amorphous Ta2O5 with 4.7 OH per nm², tricarbonyl(1,3-cyclohexadiene)ruthenium adsorbed, 1.27 nm² cell, gas at 10 Pa by transition-state theory on rev-vdW-DF2//r²SCAN+rVV10 (remark: not checked against measurements; one patch of a glass that a learned potential made; the slab has a lower form) => lg θeq for molecular adsorption at 250 °C, with no reactions considered -6.1
amorphous Si3N4 with surface densities of 4.3 NH2 and 4.3 NH per nm², Mo(CO)6 adsorbed on a full inhibitor layer of acetic acid (bound by AcOH + NH2* → C2H3O2* + NH3; 4.3 per nm²), 1.16 nm² surface unit cell, gas-phase pressure of 10 Pa by transition-state theory on HSE06-D3(BJ)//r²SCAN+rVV10 (remark: not checked against measurements; one patch of a glass that a learned potential made; the slab has a lower form; with estimated vibrations) => lg θeq for molecular adsorption at 250 °C, with no reactions considered -7.2
Si0.5Ge0.5(100)-(2×1) slab with one H adsorbed on each atom of the surface dimers, methylsilane adsorbed, 1.22 nm² surface unit cell, gas-phase pressure of 10 Pa by transition-state theory on optB88-vdW//r²SCAN+rVV10 (remark: not checked against measurements; one random arrangement of the alloy) => lg θeq for molecular adsorption at 250 °C, with no reactions considered -8.2
(110)-oriented Mo with a (2×1) superstructure of O in threefold hollows (one O per two surface Mo atoms), H2 adsorbed, 1.12 nm² surface unit cell, gas-phase pressure of 10 Pa by transition-state theory on rev-vdW-DF2//r²SCAN+rVV10 (remark: not checked against measurements) => lg θeq for molecular adsorption at 250 °C, with no reactions considered -10.3
Cu2O(100) with a bridging OH density of 5.6 nm⁻², as a model of the native oxide on Cu, WCl5 adsorbed, 1.43 nm² surface unit cell, gas-phase pressure of 10 Pa by transition-state theory on r²SCAN+rVV10 (remark: not checked against measurements; a lower, reacted state exists; an electron probably moves on adsorption; includes a rearrangement of the surface) => lg θeq for molecular adsorption at 250 °C, with no reactions considered 0.0
clean tungsten (110) surface, bis(cyclopentadienyl)dihydridomolybdenum adsorbed on a full inhibitor layer of aniline (bound by aniline → C6H6N* + ½ H2; 2.0 per nm²), less one molecule per cell,, 1.48 nm² surface unit cell, gas-phase pressure of 10 Pa by transition-state theory on r²SCAN+rVV10 (remark: not checked against measurements; with estimated vibrations) => lg θeq for molecular adsorption at 250 °C, with no reactions considered 0.0
pristine (100) surface of TiN, Mo(C6H6)2 adsorbed on a full inhibitor layer of acetic acid (bound by AcOH → C2H3O2* + ½ H2; 5.6 per nm²), 1.78 nm² surface unit cell, gas-phase pressure of 10 Pa by transition-state theory on r²SCAN+rVV10 (remark: not checked against measurements; a structure isn't fully relaxed; with estimated vibrations) => lg θeq for molecular adsorption at 250 °C, with no reactions considered -7.7
amorphous Al2O3 with 7.2 OH/nm², bis(ethylbenzene)molybdenum adsorbed on a full inhibitor layer of bis(dimethylamino)dimethylsilane (bound by SiMe2(NMe2)2 + H* → SiC4H12N* + C2H7N; 1.8 per nm²), 1.11 nm² surface unit cell, gas-phase pressure of 10 Pa by transition-state theory on r²SCAN+rVV10 (remark: not checked against measurements; crowded by its periodic images; one patch of a glass that a learned potential made; the slab has a lower form; with estimated vibrations) => lg θeq for molecular adsorption at 250 °C, with no reactions considered -7.4
monoclinic ZrO2(-111), hydroxylated (4.5 bridging OH per nm²), tricarbonyl(1,3-cyclohexadiene)ruthenium adsorbed, 1.33 nm² surface unit cell, gas-phase pressure of 10 Pa by transition-state theory on ωB97M-V//r²SCAN+rVV10 (remark: not checked against measurements) => lg θeq for molecular adsorption at 250 °C, with no reactions considered -6.4
clean ruthenium (0001) surface, bis(ethylcyclopentadienyl)ruthenium adsorbed on a full inhibitor layer of ethanol (bound by EtOH → C2H5O* + ½ H2; 5.7 per nm²), 1.57 nm² surface unit cell, gas-phase pressure of 10 Pa by transition-state theory on r²SCAN+rVV10 (remark: not checked against measurements; with estimated vibrations) => lg θeq for molecular adsorption at 250 °C, with no reactions considered -8.9
clean copper (111) surface, MoCl5 adsorbed on a full inhibitor layer of butanethiol (bound by BuSH → C4H9S* + ½ H2; 6.1 per nm²), less one molecule per cell,, 1.48 nm² surface unit cell, gas-phase pressure of 10 Pa by transition-state theory on rev-vdW-DF2//r²SCAN+rVV10 (remark: not checked against measurements; each molecule is taken to wait as the bound ion; it binds more strongly between the inhibitors; the adsorbed precursor is ionized, so this holds only at about one per cell; with estimated vibrations) => lg θeq for molecular adsorption at 400 °C, with no reactions considered -3.5
amorphous TiO2 with 4.1 OH/nm², HfCl4 adsorbed on a full inhibitor layer of ethanol (bound by EtOH + OH* → C2H5O* + H2O; 4.1 per nm²), less one molecule per cell,, 1.46 nm² surface unit cell, gas-phase pressure of 10 Pa by transition-state theory on optB88-vdW//r²SCAN+rVV10 (remark: not checked against measurements; one patch of a glass that a learned potential made; with estimated vibrations) => lg θeq for molecular adsorption at 250 °C, with no reactions considered 0.0
amorphous SiO2 with 4.1 OH per nm², (3-aminopropyl)triethoxysilane adsorbed, 1.45 nm² cell, gas at 10 Pa by transition-state theory on rev-vdW-DF2//r²SCAN+rVV10 (remark: not checked against measurements; one patch of a glass that a learned potential made; the slab has a lower form) => lg θeq for molecular adsorption at 250 °C, with no reactions considered -2.3
amorphous HfO2 with 6.7 OH/nm², tetrakis(dimethylamido)hafnium adsorbed on a full inhibitor layer of hexanethiol (bound by HexSH + OH* → C6H13S* + H2O; 4.2 per nm²), less one molecule per cell,, 1.19 nm² surface unit cell, gas-phase pressure of 10 Pa by transition-state theory on r²SCAN+rVV10 (remark: not checked against measurements; one patch of a glass that a learned potential made; the reference layer relaxed to a lower form; with estimated vibrations) => lg θeq for molecular adsorption at 250 °C, with no reactions considered -8.6
silicon (100) surface, 2×1 dimer reconstruction, with one hydrogen atom on each dimer atom, MoO2Cl2 adsorbed on a full inhibitor layer of butylphosphonic acid (bound by BuPO3H2 + H* → PC4H10O3* + H2; 5.1 per nm²), 1.18 nm² surface unit cell, gas-phase pressure of 10 Pa by transition-state theory on r²SCAN+rVV10 (remark: not checked against measurements; with estimated vibrations) => lg θeq for molecular adsorption at 400 °C, with no reactions considered -9.9
clean C54-TiSi2(001) surface, HfCl4 adsorbed on a full inhibitor layer of trimethoxy(propyl)silane (bound by Si(nPr)(OMe)3 → SiC5H13O2* + CH3O*; 1.3 per nm²), less one molecule per cell,, 1.57 nm² surface unit cell, gas-phase pressure of 10 Pa by transition-state theory on optB88-vdW//r²SCAN+rVV10 (remark: not checked against measurements; the slab has a lower form; with estimated vibrations) => lg θeq for molecular adsorption at 250 °C, with no reactions considered 0.0